Calculated properties

amorphous organosilicate dielectric (SiCOH) with a CH₂ bridge fraction of 0.25 (model composition Si₃₂C₁₆O₄₈H₃₂), one Ne atom, transition-state structure in the ring of 7 Si and 7 O forming one cell's limiting constriction, whose centre lies 2.46 Å from the nearest atom of the undistorted network, shortest contact 2.57 Å from guest Ne to host O
functional: r2SCAN+rVV10
remark: the glass is a bond-switching model
harmonic wavenumber ν̃ of the highest-frequency guest mode in a rigid glass matrix: 190 cm^-1
rigid-host harmonic frequency ω of guest mode 2 (in descending order of frequency): 150 cm^-1

hydrogenated amorphous silicon carbonitride (SiCN:H) with 39% H (modelled as Si36N22C28H54), one Ar atom, at one cell's bottleneck, centred 1.81 Å from the nearest atom of the undisturbed glass, closest contact Ar to H 2.62 Å, at the transition state
functional: r2SCAN+rVV10
remark: the glass is a bond-switching model
harmonic wavenumber ν̃ of the highest-frequency guest mode in a rigid glass matrix: 140 cm^-1
rigid-host harmonic frequency ω of guest mode 2 (in descending order of frequency): 80 cm^-1

porous methylated silica glass (SiCOH) containing two CH3 groups per three Si (modeled by Si₂₇C₁₈O₄₅H₅₄), one H2O molecule, saddle-point configuration at one amorphous cell's bottleneck, nearest atom 2.9 Å from the bottleneck center in the gas-free matrix, minimum penetrant–matrix distance H–O 2.08 Å
functional: r2SCAN+rVV10
remark: the glass is a bond-switching model; a lower path may be missing
harmonic wavenumber ν̃ of the highest-frequency guest mode in a rigid glass matrix: 3850 cm^-1
rigid-host harmonic frequency ω of guest mode 2 (in descending order of frequency): 3750 cm^-1
3rd highest guest harmonic frequency in the frozen-host approximation: 1630 cm^-1
rigid-host harmonic frequency ω of guest mode 4 (in descending order of frequency): 420 cm^-1
rigid-host harmonic frequency ω of guest mode 5 (in descending order of frequency): 210 cm^-1
rigid-host harmonic frequency ω of guest mode 6 (in descending order of frequency): 150 cm^-1

Si₄₂C₁₀O₆₄ model of amorphous silicon oxycarbide containing 9 at.% carbon and no hydrogen, one HF molecule, most stable site in a single supercell, center 2.59 Å from the nearest unperturbed host atom, shortest guest–host distance d(H–O) = 1.68 Å, static
functional: r2SCAN+rVV10
remark: the glass is a bond-switching model; for the intact gas, which may also react with the glass
harmonic wavenumber ν̃ of the highest-frequency guest mode in a rigid glass matrix: 3520 cm^-1
rigid-host harmonic frequency ω of guest mode 2 (in descending order of frequency): 770 cm^-1
3rd highest guest harmonic frequency in the frozen-host approximation: 620 cm^-1
rigid-host harmonic frequency ω of guest mode 4 (in descending order of frequency): 200 cm^-1
rigid-host harmonic frequency ω of guest mode 5 (in descending order of frequency): 120 cm^-1
rigid-host harmonic frequency ω of guest mode 6 (in descending order of frequency): 80 cm^-1

a-Si:H with 10 at.% H (H₁₂Si₁₀₈ model), one H2 molecule, lowest-energy interstitial site of one cell, centre 2.7 Å from the nearest pristine host atom, shortest nonbonded contact H···H 2.37 Å, static configuration
functional: r2SCAN+rVV10
remark: a learned potential made the glass
harmonic wavenumber ν̃ of the highest-frequency guest mode in a rigid glass matrix: 4310 cm^-1
rigid-host harmonic frequency ω of guest mode 2 (in descending order of frequency): 240 cm^-1
3rd highest guest harmonic frequency in the frozen-host approximation: 160 cm^-1

amorphous SiO2 with one OH group to six Si (modelled as Si36O75H6), one HCl molecule, at one cell's bottleneck, in a ring of 7 Si and 7 O atoms, centred 2 Å from the nearest atom of the undisturbed glass, closest contact H to O 1.82 Å, at the transition state
functional: r2SCAN+rVV10
remark: the glass is a bond-switching model; a lower path may be missing
harmonic wavenumber ν̃ of the highest-frequency guest mode in a rigid glass matrix: 2600 cm^-1
rigid-host harmonic frequency ω of guest mode 2 (in descending order of frequency): 550 cm^-1
3rd highest guest harmonic frequency in the frozen-host approximation: 480 cm^-1
rigid-host harmonic frequency ω of guest mode 4 (in descending order of frequency): 270 cm^-1
rigid-host harmonic frequency ω of guest mode 5 (in descending order of frequency): 170 cm^-1

a-C:H with a hydrogen content of 36 at.% (simulation cell C₉₆H₅₄), one CH4 molecule, lowest-energy interstitial site of one cell, centre 2.32 Å from the nearest pristine host atom, shortest nonbonded contact H···H 1.84 Å, static configuration
functional: r2SCAN+rVV10
remark: the glass is a bond-switching model
harmonic wavenumber ν̃ of the highest-frequency guest mode in a rigid glass matrix: 3210 cm^-1
rigid-host harmonic frequency ω of guest mode 2 (in descending order of frequency): 3190 cm^-1
3rd highest guest harmonic frequency in the frozen-host approximation: 3150 cm^-1
rigid-host harmonic frequency ω of guest mode 4 (in descending order of frequency): 3040 cm^-1
rigid-host harmonic frequency ω of guest mode 5 (in descending order of frequency): 1550 cm^-1
rigid-host harmonic frequency ω of guest mode 6 (in descending order of frequency): 1550 cm^-1

amorphous SiOCN with 11% H (modelled as Si40O40N18C10H14), one HCl molecule, at one cell's bottleneck, in a ring of 10 Si, 3 C, 2 N and 5 O atoms, centred 2.26 Å from the nearest atom of the undisturbed glass, closest contact H to O 1.34 Å, at the transition state
functional: r2SCAN+rVV10
remark: the glass is a bond-switching model; for the intact gas, which may also react with the glass
harmonic wavenumber ν̃ of the highest-frequency guest mode in a rigid glass matrix: 2010 cm^-1
rigid-host harmonic frequency ω of guest mode 2 (in descending order of frequency): 850 cm^-1
3rd highest guest harmonic frequency in the frozen-host approximation: 570 cm^-1
rigid-host harmonic frequency ω of guest mode 4 (in descending order of frequency): 320 cm^-1
rigid-host harmonic frequency ω of guest mode 5 (in descending order of frequency): 190 cm^-1